DFT results

NbTi3O8 (space group Cmmm), neutral Ti vacancy (site 2 of 2), 24-atom cell, from the pure elements / r2SCAN meta-GGA / formation energy E_f 10.1 eV
W3MoSe4Te4 (space group Cm, No. 8), neutral Se interstitial, 24-atom cell / PBE+D3(BJ) (remark: doubtful: the moment doesn't fit the electron count, so bands are partly filled on this k-mesh) / M_tot per cell 0.573 μ_B / maximum atom-resolved spin moment 0.119 μ_B